Task: estimate the GGA-PBEsol result for a neutral C vacancy (V_C) (site 1 of 2) in tetragonal Ge3C2 (space group I-4m2, No. 119) (50-atom host supercell).
Answer: electronic density of states near the Fermi level (within about 0.4 eV) 0.160 states/eV per atom

Q: What does DFT-LDA give for orthorhombic Co7Cu(100) surface (space group Imm2, No. 44) (thickness t = 3.7 Å)?
A: The vacuum work function is 4.3 eV.

Q: What does r²SCAN give for trigonal MgPd3Cu2(10-10) surface (space group P-3m1, No. 164) (thickness t = 14.7 Å)?
A: The average nearest-neighbour interatomic distance is 2.564 angstrom, the separation of the film's two opposite outermost atomic planes is 13.34 angstrom and the shortest interatomic distance d_min is 2.514 angstrom.

Task: estimate the MACE-MPA-0 (machine-learned potential) result for trigonal ScAl5N6(10-10) surface (space group P31m, No. 157) (thickness t = 9.6 Å).
Answer: surface energy 2.1 J/m²

Task: estimate the r²SCAN result for orthorhombic Cu2SiSeTe2 (space group Cmc2_1, No. 36).
Answer: electron band mass 0.44 m_0

Q: What does r²SCAN give for Hf incorporated on the Zr sublattice (Hf_Zr) in orthorhombic ZrGa2 (space group Cmmm, No. 65) (12.5% Hf doping)?
A: The lattice parameter a is 3.981 angstrom, the lattice parameter b is 12.89 angstrom, the unit-cell edge length c is 4.124 angstrom, the ⟨dNN⟩ (dopant site, 12-fold coordination) is 2.935 angstrom and the volume change per atom is -0.397 %.

Q: What does HSE12s give for cubic Ba2CaFeO6(110) surface (space group Fm-3m, No. 225) (thickness t = 5.8 Å)?
A: The magnetic moment per atom is 0.2 μB/atom.

Q: What does TM give for tetragonal YNbAsO(100) surface (space group P4/nmm, No. 129) (thickness t = 5.9 Å)?
A: The electronic density of states near the Fermi level (within about 0.2 eV) is 0.735 states/eV per atom.

Task: estimate the vdW-DF3-opt2 result for the (110) surface of Ru2NiCu (space group P4/mmm) (9.0 Å film) (remark: doubtful: it includes the strain energy of another functional's geometry).
Answer: surface energy 2.7 J/m²

Q: What does MACE-MPA-0 (machine-learned potential) give for a neutral Sb-on-Ge antisite defect (Sb_Ge) (6-fold site) in monoclinic GeBiSbTe4 (space group P2, No. 3) (28-atom cell, chemical potentials of the pure elements)?
A: The formation energy is 0.0 eV.

Q: What does r²SCAN give for Cl incorporated on the C sublattice (Cl_C) (site 4 of 7) in triclinic Hf3Ta3NbC7 (space group P1, No. 1) (1 out of 14)?
A: The lattice parameter a is 3.246 angstrom, the lattice parameter b is 5.626 angstrom, the unit-cell edge length c is 9.703 angstrom, the ⟨dNN⟩ (dopant site, 6-fold coordination) is 2.536 angstrom and the volume change per atom is 3.610 %.

Q: What does HSE give for Fe incorporated on the Zn sublattice (Fe_Zn) in orthorhombic MgCdZnSe3 (space group Imm2, No. 44) (1 out of 5)?
A: The theoretical widest gap in the density of states around EF is 2.313 eV, the theoretical energy gap between occupied and unoccupied states is 2.313 eV, the net μ_spin per cell is 4 μB and the maximum atom-resolved spin moment is 3.564 μB.

Q: What does r²SCAN give for the (11-20) surface of InAl4As4Sb (space group R3m) (8.3 Å film)?
A: The ionization potential is 5.4 eV.

Q: What does HSE give for monoclinic Ta2PtGe2 (space group C2/m, No. 12)?
A: The formation energy per atom is -0.4 eV per atom.

Task: estimate the HSE result for orthorhombic MgCd2Hg2S5(100) surface (space group Imm2, No. 44) (thickness t = 8.2 Å).
Answer: theoretical direct gap Eg,dir 2.126 eV

Q: What does r²SCAN+D3(BJ) give for N incorporated on the S sublattice (N_S) (next to 1 Hf and 2 Sn) in monoclinic Hf2NbSnS8 (space group P2/m, No. 10) (1 out of 16)?
A: The electronic density of states near the Fermi level (within about 0.4 eV) is 0.187 states/eV per atom.

Q: What does r²SCAN+D3(BJ) give for V2Ru (space group P-3m1)?
A: The volume is 13 Å³ per atom.

Task: estimate the r²SCAN result for a neutral As vacancy in LaZrAs (space group P4/nmm) (24-atom cell).
Answer: mean radial displacement of the defect's first coordination shell (positive outward) 0.009 angstrom and largest host-atom relaxation distance 0.057 angstrom

Task: estimate the r²SCAN+D3(BJ) result for Sn incorporated on the Hf sublattice (Sn_Hf) (next to 1 C and 4 N) in monoclinic Hf8C3N4 (space group C2/m, No. 12) (1 out of 16).
Answer: substitutional energy 5.3 eV

Task: estimate the r²SCAN result for trigonal Ag2AuIn (space group P3m1, No. 156).
Answer: lattice parameter a 3.035 angstrom, unit-cell edge length c 9.445 angstrom, mass per unit volume 11.62 g/cm^3, average nearest-neighbour interatomic distance 2.904 angstrom and shortest interatomic distance d_min 2.872 angstrom

Q: What does DFT-LDA give for tetragonal Cs2IrClBr5(100) surface (space group I4mm, No. 107) (thickness t = 7.4 Å)?
A: The magnetic moment per atom is 0.1 μB/atom.

Q: What does MVS give for tetragonal Pt2Co3Ru3Al8 (space group I4/mmm, No. 139)?
A: The electronic density of states near the Fermi level (within about 0.4 eV) is 0.299 states/eV per atom.

Task: estimate the GGA-PBEsol result for rhombohedral SrHfP2(11-20) surface (space group R3m, No. 160) (thickness t = 9.6 Å).
Answer: electronic density of states near the Fermi level (within about 0.2 eV) 0.218 states/eV per atom

Q: What does GGA-PBEsol give for monoclinic BaSr2Ag3O6 (space group C2/m, No. 12) (remark: doubtful: it relaxed to a cell whose proportions differ from the given one's by over 8%)?
A: The volume is 15 Å³ per atom.